Computed values

HSE06 gives B at the C site with added H near the interface between SiO₂ and 4H-SiC(112̄0) (distance 2.2 Å from interface 1 into 4H-SiC) (remark: one site in one model; one charge is only metastable; the passivant doesn't stay bonded at the defect; includes a wider rearrangement of the stack; its depth differs with its charge; this method missed its lab check) a defect level (+4/+3) above E_V of 4H-SiC of -0.26 eV and a defect level (+3/+2) above E_V of 4H-SiC of -0.10 eV.